First-principles data

## amorphous gallium zinc oxide with an atomic Ga:Zn ratio of 1:5, Zn atom (bonded to 4 O; 3.82 Å from the defect) at interstitial H (charge +1; as a hydroxyl; nearest metals Zn at 2.5 Å, Zn at 2.6 Å, Zn at 2.6 Å, Zn at 2.7 Å and Zn at 2.7 Å)
r2SCAN meta-GGA results
remark: not checked against measurements; a learned potential made the glass; includes a lasting rearrangement of the glass; without the cell's charged background, about 0.2 eV higher per unit of positive charge; with the core hole its sign may differ
Zn 1s binding energy shift in the initial-state approximation, relative to the Zn mean in the pristine film: 0.12 eV
initial-state Zn 1s core-level shift (CLS) from the same atom's binding energy in the pristine structure: 0.04 eV